Simulation summary

crystal & symmetry & system & theory & remark & result \\
\hline
LaNiGeN & P4/nmm & (100) surface, 5.7 Å film & LDA & doubtful: it includes the strain energy of another functional's geometry & surface formation energy 1.6 J/m2 \\
Zr$_3$N$_2$ & R-3c, no. 167 & neutral nitrogen vacancy, 30-atom cell, Zr-rich growth conditions & PBEsol & - & formation enthalpy 0.0 eV \\
Pt$_5$Pd$_3$ & P4/mmm, no. 123 & - & HSE06 & - & calculated electronic band gap 0.0 eV \\
MgZrPd & P31m, no. 157 & neutral palladium vacancy (6-fold site), 27 atoms per supercell & r2SCAN+SOC & - & near-Fermi-level density of states (DOS, window half-width ≈ 0.4 eV) 0.789 states/eV per atom \\
BaCa4Zn & P4/mmm & (110) surface, 5.4 Å film & PET-OMAD-S (machine-learned potential) & - & surface formation energy 0.4 J/m2 \\
InAl$_5$P$_2$As$_4$ & Pm, no. 6 & neutral arsenic vacancy (site 2 of 4), 24-atom host supercell, chemical potentials taken from the elemental phases & r2SCAN & - & formation enthalpy 3.0 eV \\
Zr$_3$TaWC$_5$ & Cm, no. 8 & neutral zirconium vacancy (site 2 of 3), 30-atom host supercell, chemical potentials taken from the elemental phases & PBEsol & - & formation enthalpy 9.1 eV \\
NaBa$_3$Ru$_2$O$_9$ & P6$_3$/mmc, no. 194 & iridium-on-ruthenium substitution, 1 out of 4 & r2SCAN & not the ground state; doubtful & calculated widest band gap in the vicinity of the Fermi level 0.392 eV; calculated highest occupied to lowest unoccupied eigenvalue gap 0.000 eV \\